Simulation summary

Sb2O3 (P2_1/c), (010) plane strained biaxially by -2.4%; rVV10; longest distance from O to its first shell of neighbours 2.467 Å; strain normal to the (010) plane 3.676 %